First-principles data

compound & space group & method & energy of formation [eV per atom] \\
\hline
orthorhombic CuAl3Ga2O8 & Imm2 & PBEsol+D3(BJ) & -2.36 \\